With transition-state theory on r2SCAN+rVV10, we obtain for the reaction [C4H9S]* + GaMe3 → Me* + [C4H9S]GaMe2 (GaMe3 = trimethylgallium) at a full inhibitor layer of butanethiol (bound by BuSH + OH* → C4H9S* + H2O; 3.3 per nm²), less one molecule per cell, on a-HfO₂ (6.7 OH/nm²) (A = 1.19 nm², P = 10 Pa) (remark: not checked against measurements; no saddle was found; one patch of a glass that a learned potential made; the products lie above the transition state; with estimated vibrations) a lg(r_net / s⁻¹) per site, competing pathways excluded, T = 150 °C of -15.6, a lg(r_net / s⁻¹) per site, competing pathways excluded, T = 250 °C of -11.5 and a lg(r_net / s⁻¹) per site, competing pathways excluded, T = 350 °C of -8.7.

Calculations on the reaction F* + HfCp(NMe2)3 → NMe2* + Hf(C5H5)F(NMe2)2 (HfCp(NMe2)3 = (cyclopentadienyl)tris(dimethylamido)hafnium) on TiN(111) slab with F adatoms filling all the positions that would continue the N sublattice (0.93 nm² periodic slab model) with r2SCAN+rVV10 (remark: a structure isn't fully relaxed; crowded by its periodic images) yield a Bader atomic charge of the F atom taking part in the reaction, at the transition state of -0.81 e, a Bader atomic charge of the Hf atom taking part in the reaction, at the transition state of 2.37 e and a Bader atomic charge of the N atom taking part in the reaction, at the transition state of -1.14 e.

With r2SCAN+rVV10, we obtain for the reaction O-[C10H23Si]* + HfCl4 → O-HfCl3* + [C10H23Si]Cl at a full inhibitor layer of (dimethylamino)dimethyl(octyl)silane (bound by SiMe2(nOct)(NMe2) + H* → SiC10H23* + C2H7N; 2.8 per nm²), less one molecule per cell, on a-SiO₂ (4.1 OH/nm²) (1.45 nm² periodic slab model) (remark: an unconfirmed saddle; one patch of a glass that a learned potential made; the reference layer relaxed to a lower form; the slab has a lower form) a reacting Si-Cl distance at the transition state of 2.66 Å, a reacting Hf-O distance at the transition state of 2.12 Å, a reacting Si-O distance at the transition state of 2.28 Å and a reacting Hf-Cl distance at the transition state of 2.47 Å.

Calculations on the reaction Ru(EtCp)2 → C14H17Ru* + H* (by C-H scission; Ru(EtCp)2 = bis(ethylcyclopentadienyl)ruthenium) at a full inhibitor layer of benzoic acid (bound by PhCOOH → C7H5O2* + ½ H2; 1.9 per nm²), less one molecule per cell, on bare ruthenium(0001) (1.57 nm² periodic slab model) with optB88-vdW//r2SCAN+rVV10 (remark: not checked against measurements; an unconfirmed saddle; the inhibitors move aside, over an unknown barrier) yield a ΔE‡ relative to the separated reactants of -1.07 eV, a ΔE‡ (from the adsorbed state) of 1.10 eV and a change in transition-state energy due to the inhibitor (inhibited − uninhibited, most favorable site on each) of 0.61 eV.

Calculations on the reaction Si(OH)(OtBu)3 → Si(OtBu)3* + OH* (Si(OH)(OtBu)3 = tris(tert-butoxy)(hydroxy)silane) at a full inhibitor layer of (dimethylamino)trimethylsilane (bound by SiMe3(NMe2) → SiC5H14N* + ½ H2; 2.0 per nm²) on bare W(110) (1.48 nm² cell) with optB88-vdW//r2SCAN+rVV10 (remark: not checked against measurements; an unconfirmed saddle; its electronic state is in doubt) yield a ΔE‡ relative to the separated reactants of 2.08 eV, a ΔE‡ (from the adsorbed state) of 3.21 eV and a change in transition-state energy due to the inhibitor (inhibited − uninhibited, most favorable site on each) of 3.66 eV.